HfNb$_2$Mo$_3$N$_6$ (No. 156) by PET-MAD-S 1.6 (machine-learned potential) -> volume 10.6 Å³/atom
CaSrHf$_2$O$_6$ (No. 123) by PBE0@PBE -> calculated smallest direct gap 6.360 eV
LiBeBi (No. 194) by PET-MAD-S 1.6 (machine-learned potential) -> bulk modulus 38 GPa
Mg2CdZnS4 (P4/mmm) by DFT-LDA (remark: doubtful) -> density of states within about 0.2 eV of the Fermi level 0.067 states/eV per atom
Nb$_2$Cr$_2$CN (No. 99), uniaxial strain ∥ [100]: +3% by r2SCAN+rVV10 -> density of states within about 0.2 eV of the Fermi level 0.439 states/eV per atom
YScIn$_2$N$_4$ (No. 8) by DFT-LDA -> volume 12.4 Å³/atom
MgFeO2 (Pmmm), +1% biaxial strain in the (001) plane, other dimensions held by DFT (PBE) -> net moment 0.00 μB/atom
Ga4AsBi3 (Amm2) by DFT (PBE) -> density 6.571 g/cm³, mean distance to the nearest neighbour 2.650 Å, lattice constant a 4.435 Å, lattice constant b 8.881 Å, lattice constant c 12.58 Å, mean distance from the Bi site to its 4 nearest neighbours 2.767 Å